When CoPt4 (I4/mmm) is calculated with PBEsol+DMFT, the maximum dynamically screened moment of a d shell in the paramagnetic state is 1.492 μ_B and the maximum instantaneous local moment of a d shell is 1.881 μ_B.